DFT results

formula & symmetry & case & theory & remark & result \\
\hline
titanium atom replacing tungsten next to a missing selenium atom in a free-standing 2H-WSe$_{2}$ monolayer & - & - & dielectric-dependent range-separated hybrid r2SCAN & a charge is only barely stable; such values missed their lab check & transition level above valence band (+1/0) 0.14 eV; transition level below conduction band (+1/0) 2.44 eV; transition level relative to the vacuum level (+1/0) -5.63 eV \\
hydroxylated m-ZrO$_{2}$($\bar{1}$11) at a bridging OH coverage of 4.5 nm⁻² & - & surface Zr atom (bonded to 6 O, and to O of the adsorbate; 1.8 Å below the adsorbate-free surface's top heavy atom) beside the adsorbed product of the step O-Zr(C5H5)(NMe2)2* + O3 → O-Zr(C5H5)(NMe2)(NMeCH2-OOOH)* (earlier: ZrCp(NMe2)3 binds at O-H and loses NMe2 as HNMe2), coverage 0.75 per nm² & HSE06 ΔSCF on r2SCAN+rVV10 geometries & its lab check passed, but had no case like this; the product may have lower forms; less sure for a transition metal in a compound & core-level Zr 3d5/2 binding-energy shift (relative to the substrate's own line) 0.27 eV \\
interstitial H in amorphous In-W oxide (In:W = 5:1) & - & 165-atom sample no. 5 & HISS & a learned potential made the glass; the activation energy is too high, to judge by measurements on In-Ga-Zn oxides & long-range migration barrier from the deepest site (charge +1) 1.14 eV \\
cubic Sc2O3 & Ia-3 & vanadium (V, which isn't a vacancy) on Sc's site, on the 24d site with 6 O neighbours at a mean 2.12 Å & HSE & this method missed its lab check on levels & emission width at 300 K (electron capture at charge +1) 0.76 eV \\
the reaction HCOOH* → HCOO* + H* on Ir(111) precovered with 1.9 acac per nm² & - & 1.61 nm² cell, acac: acetylacetonate & harmonic transition-state theory on rev-vdW-DF2 & this method missed its lab check on clean surfaces' barriers; any barrier to entering the layer is left out & log10 of the reaction probability per collision from the gas (300 °C, if the layer doesn't block it) -0.1 \\
amorphous SiO$_{2}$ with 4.1 OH/nm² & - & band of the O-H stretch of hydrogen-bonded OH bonded to Si (one mode per cell) at the reacting site after the step O-H* + (O)2Hf(C5H5)(NMe2)* → (O)3Hf(C5H5)* + HNMe2 (earlier: HfCp(NMe2)3 binds at O-H and loses NMe2 as HNMe2, then the grafted group loses NMe2 as HNMe2 to another O-H), 1.5 nm² cell & r2SCAN+rVV10 & such values missed their lab check in r2SCAN+rVV10; one small patch, and a learned potential made the glass; the product may have lower forms & harmonic wavenumber 3669 cm-1; harmonic wavenumber with D in place of H 2674 cm-1 \\
clean Si(100) p(2×2) with buckled dimers & - & reaction SiH(NMe2)3 → SiH(NMe2)2* + NMe2* (dissociative adsorption), 1.18 nm² cell & RPBE//r2SCAN+rVV10 & not checked against measurements; other bonds change too & reaction energy (from the separated reactants to the product) -1.09 eV \\
clean Ge(100)-p(2×2) surface with asymmetric dimers & - & surface Ge atom (bonded to 4 Ge, and to Al of the adsorbate; 1.8 Å below the adsorbate-free surface's top heavy atom) beside the adsorbed product of the step AlMe2(OiPr) → AlMe(OiPr)* + Me*, coverage 0.78 per nm² & HSE06 ΔSCF on r2SCAN+rVV10 geometries & its lab check passed, but had no case like this; a 3p hole stands in for the 3d one; the product may have lower forms & core-level Ge 3d5/2 binding energy (from the vacuum level of the adsorbate-free surface, calibrated to one measured line) 33.76 eV; core-level Ge 3d5/2 binding-energy shift (relative to the substrate's own line) -0.07 eV \\